Simulation summary

formula & symmetry & system & theory & E_f [eV/atom] & expt. \\
\hline
B12 Ga4 Ti9 & P-6m2 & - & r2SCAN meta-GGA & -0.9 & - \\
Ba1 Nb1 O7 Sr1 Ta1 & Cm & - & r2SCAN meta-GGA & -3.3 & - \\
Rb9NaCu2O6 & C2/m & - & r2SCAN meta-GGA & -1.1 & - \\
Al1 Mo1 Tc2 & Fm-3m & - & r2SCAN meta-GGA & -0.3 & - \\
Ba2PI & R-3m & - & HSE06 hybrid DFT & -1.6 & - \\
Ca2 Cs2 O12 S3 & P213 & - & r2SCAN meta-GGA & -2.3 & - \\
O10 Pt1 Ti4 & I41/a & - & r2SCAN+U & -2.7 & - \\
K1 N2 Ta1 & R-3m & no spin & r2SCAN+rVV10 & -1.1 & - \\
Mo4 O15 Y2 & P21/c & - & r2SCAN meta-GGA & -2.6 & - \\
Ca1 O2 & I4/mcm & - & r2SCAN meta-GGA & -2.0 & Ca1 O2 (CaC2 type, I4/mmm): formation enthalpy -157.5 kcal/mol (298 K) \\
Ir1 O8 Ti3 & P-421m & - & r2SCAN+U & -2.7 & - \\
Na1 Pd1 Sn1 & Pnma & - & r2SCAN meta-GGA & -0.4 & - \\